Simulation summary

## amorphous InGaZnO4, Zn atom (neighbours O at 1.95, 2.00, 2.11, 2.16 and 2.17 Å; nearest metal In at 3.16 Å; 4.5 Å from the defect) at interstitial H (charge 0; as H on metal; nearest metals Zn at 1.8 Å, Zn at 2.4 Å, Ga at 2.4 Å, In at 2.5 Å and In at 2.9 Å)
HSE06 on r2SCAN geometries results
remark: a learned potential made the glass; this form is never the stable one in HSE06
N<sub>s</sub>↑ − N<sub>s</sub>↓ in the atom's PAW sphere: 0.000 electrons
p-electron spin moment of the atom within its PAW sphere: 0.002 electrons
d spin density integrated over the atom's PAW sphere: 0.004 electrons

## a-HfO<sub>2</sub> (6.7 OH/nm²), HfCl4 adsorbed on a full inhibitor layer of ethanol (bound by EtOH + OH* → C2H5O* + H2O; 5.9 per nm²), less one molecule per cell,, in-plane cell area 1.19 nm²
transition-state theory on HSE06-D3(BJ)//r2SCAN+rVV10 results
remark: not checked against measurements; it binds more strongly between the inhibitors; one patch of a glass that a learned potential made; rates may be too high at low temperature; with estimated vibrations
Arrhenius desorption activation energy of the intact molecule at 250 °C: 0.70 eV
log10[k<sub>des</sub>,mol (s⁻¹)] at 150 °C: 8.1
log10[k<sub>des</sub>,mol (s⁻¹)] at 250 °C: 9.7
log10[k<sub>des</sub>,mol (s⁻¹)] at 350 °C: 10.8

## amorphous SiO2 with 4.1 OH per nm², TaCl5 adsorbed on a full inhibitor layer of (dimethylamino)trimethylsilane (bound by SiMe3(NMe2) + H* → SiC3H9* + C2H7N; 2.8 per nm²), less one molecule per cell,, 1.45 nm² cell
optB88-vdW//r2SCAN+rVV10 results
remark: not checked against measurements; one patch of a glass that a learned potential made; the slab has a lower form
energy change on adsorption of the intact molecule (negative if bound): -0.92 eV

## amorphous In-Ga-Zn-O (In:Ga:Zn = 1:2:1), O atom (bonded to 2 In and 2 Ga; 3.87 Å from the defect) at interstitial H (charge +1; as a hydroxyl; nearest metals Ga at 2.5 Å, Ga at 2.5 Å, In at 2.6 Å, Ga at 2.9 Å and Ga at 3.3 Å)
HSE06 on r2SCAN geometries results
remark: such values missed their lab check; a learned potential made the glass
C_Q (e²qQ/h) of ¹⁷O: 3.24 MHz

## iridium (space group Fm-3m), self-supporting film (orientation (111), thickness 1.78 nm), 8 layers of atoms, upper face decorated with ordered hydrogen adatoms (7.8 nm⁻²), J ∥ [10-1], T = 300 K
RPBE on rescaled r2SCAN geometries results
remark: not checked against measurements
ballistic conductance per unit width G/W: 32.0 G₀/nm
ballistic conductance per unit cross-sectional area: 1.38 ×10¹⁵ S/m²
ballistic conductance per unit area relative to bulk: 0.692
conductivity ratio σ/σ<sub>bulk</sub> assuming equal, constant relaxation times: 0.525
ballistic conductance normalized to the clean-film value in the same crystallographic direction: 0.815

## the reaction PhEt* → cyclo[C(CHCH3)CHCHCHCHCH]* + H* on Mo(110), PhEt: ethylbenzene
harmonic transition-state theory on r2SCAN+rVV10//rev-vdW-DF2 results
remark: the same calculation in rev-vdW-DF2 missed its lab check on barriers
lg(k<sub>fwd</sub>/s⁻¹) at 200 °C: 11.9
lg(k<sub>fwd</sub>/s⁻¹) at 300 °C: 12.0
lg(k<sub>fwd</sub>/s⁻¹) at 400 °C: 12.1
log10 of the site-normalized backward rate constant in s⁻¹ at unit coverages, 300 °C: 4.3
log10 of the fraction of gas-phase collisions with the surface that lead to reaction at 300 °C: 0.0

## amorphous In-Ga-Zn oxide (In:Ga:Zn = 1:4:1), O atom (bonded to 3 Ga; 3.27 Å from the defect) at an O vacancy holding one H (charge -1; as H on metal; the missing O was bonded to 1 In and 2 Ga; nearest metals Ga at 1.7 Å, In at 1.8 Å, Ga at 2.3 Å, Ga at 3.2 Å and Ga at 3.3 Å)
HSE06 on r2SCAN geometries results
remark: such values missed their lab check; a learned potential made the glass; metals trap two of the electrons, and in HSE06 such forms are almost never as stable as charge +1
C_Q (e²qQ/h) of ¹⁷O: 4.79 MHz

## bare ruthenium(0001), reaction HfCp(NMe2)3 → Hf(C5H5)(NMe2)2* + NMe2* (HfCp(NMe2)3 = (cyclopentadienyl)tris(dimethylamido)hafnium) at a full inhibitor layer of aniline (bound by aniline → C6H6N* + ½ H2; 1.9 per nm²), in-plane cell area 1.57 nm²
optB88-vdW//r2SCAN+rVV10 results
remark: not checked against measurements; an unconfirmed saddle
transition-state energy relative to the separated reactants: 1.26 eV
E<sub>TS</sub> − E<sub>IS</sub>, with the adsorbed state as initial state (IS): 2.50 eV
ΔE<sub>TS</sub> = E<sub>TS</sub>(with inhibitor) − E<sub>TS</sub>(without inhibitor), best site on each surface: 2.97 eV

## Ga-Zn-O in the amorphous phase (Ga:Zn at. ratio 5:1), Ga atom (neighbours O at 1.90, 1.91, 1.93, 1.95 and 1.96 Å; nearest metal Ga at 2.89 Å; 4.76 Å from the defect) at an O vacancy holding one H (charge 0; as H on metal; the missing O was bonded to 2 Ga and 1 Zn; nearest metals Ga at 1.9 Å, Ga at 2.0 Å, Zn at 2.3 Å, Ga at 3.2 Å and Ga at 3.3 Å)
LAK on r2SCAN geometries results
remark: not checked against measurements; a learned potential made the glass; it may ionize in a larger cell; the isotropic part lacks core polarization; this form is never the stable one in HSE06
isotropic average Tr(A)/3 of the ⁶⁹Ga hyperfine tensor: 47.3 MHz
principal ⁶⁹Ga hyperfine coupling constant of smallest magnitude: 46.3 MHz
intermediate-magnitude principal value of the ⁶⁹Ga hyperfine tensor: 46.8 MHz
gallium-69 principal hyperfine parameter A of largest magnitude: 48.6 MHz

## polar orthorhombic ZrO<sub>2</sub> (space group 29) with cation-site Nd at 6.25% and compensating O vacancies on 1.56% of the O sublattice, single-domain (111) epitaxial film at 0% in-plane biaxial strain, single Zr<sub>30</sub>Nd<sub>2</sub>O<sub>63</sub> SQS, 1 ∥ long axis, 3 ∥ polarization defined relative to the fluorite phase
r2SCAN+rVV10 results
remark: not checked against measurements
stiffness tensor element c<sub>11</sub>: 347 GPa
stiffness tensor element c<sub>22</sub>: 361 GPa
stiffness tensor element c<sub>33</sub>: 356 GPa
stiffness tensor element c<sub>23</sub>: 120 GPa
stiffness tensor element c<sub>13</sub>: 108 GPa
stiffness tensor element c<sub>12</sub>: 137 GPa

## gas-phase reaction Hf(CH2SiMe3)Cl3 → HfCl3 + CH2SiMe3
CCSD(T)//PBE0-D3(BJ) results
remark: not checked against measurements
bond dissociation enthalpy, ΔH_298: 337.5 kJ mol⁻¹

## zircon-type hafnium silicate, O-site N, charge +2, spin 1/2, about C1 symmetry, nucleus: Si with 3 O at 1.59 to 1.60 Å and 1 N at 1.84 Å, 1.84 Å from the atom with the most spin
r2SCAN on HSE06 geometries results
remark: a lower, rearranged state exists; the isotropic part lacks core polarization
²⁹Si isotropic hf coupling (A<sub>xx</sub> + A<sub>yy</sub> + A<sub>zz</sub>)/3: 23.9 MHz
anisotropic HF interaction constant b for ²⁹Si (defined by A∥ = a + 2b): 0.28 MHz

## wurtzite AlN alloyed with B at 16.7% of the cation sites, (0001) film, -1% biaxial strain, Al<sub>40</sub>B<sub>8</sub>N<sub>48</sub> SQS cell, homogeneous polarization switching via the h-BN-like structure
PBEsol results
c-axis spontaneous polarization, half the polarization change on switching: 147.1 μC cm⁻²

## a-Al<sub>2</sub>O<sub>3</sub> with 7.2 OH/nm², etch step *Al + *OH + HF(g) + HF(g) → *Al-F + HF(g) + H2O(g) (HF turning OH into H2O, with a second HF as the proton's relay), 1.11 nm² slab cell
ωB97M-V//r2SCAN+rVV10 results
remark: not checked against measurements; one patch of a glass that a learned potential made; other bonds change too; the surface is metastable, as it has a lower form
forward activation barrier starting from the adsorbed reactant: 0.42 eV

## zirconium nitride (space group Fm-3m), vacancy-assisted Li migration, Zr-site species + V_Zr pair, chemical-potential range cut off by elemental precipitation or spontaneous vacancies, stability against other compounds not imposed
optB86b-vdW on r2SCAN geometries results
remark: the same calculation in r2SCAN missed its lab check; diffusion in real samples may be far faster
activation energy of diffusion with equilibrium vacancies, Zr-rich: 6.24 eV
activation energy of diffusion with equilibrium vacancies, N-rich: 3.42 eV

## Si0.5Ge0.5(100)-(2×1), with one H on each dimer atom, after adsorbing 1.6 O per nm², removal of one surface atom as SiH(g), 1.23 nm² cell
RPBE//r2SCAN+rVV10 results
remark: not checked against measurements; a rebuilt layer, which a real surface needn't reach; an upper bound; one random arrangement of the alloy
E<sub>removal</sub> (easiest site found, any ligands from the surface): 4.71 eV